Within r²SCAN on HSE06 geometries, Y replacing Hf in o-hafnium oxide [Pca2₁] (charge +1, spin 1, about C1 symmetry, nucleus: O with 3 Hf at 2.07 to 2.18 Å, 6.69 Å from the atom with the most spin) (remark: a lower, rearranged state exists; the defect's images may have set the spin's place; the electron may be partly the host's own) is found to have a quadrupole coupling eQVzz/h of ¹⁷O of 0.78 MHz and a net spin on the atom (in its Voronoi cell) of 0.057 electrons.